DFT results

Q: What does r²SCAN+rVV10 give for an inhibitor layer of CF3C2H4SH (bound by CF3C2H4SH → C3H4SF3* + ½ H2) on clean TiN(100) (1.78 nm² cell) (remark: this method missed its lab check on layers' densities and losses)?
A: The reaction energy per added molecule (from 0 to 0.6 per nm²) is -1.69 eV.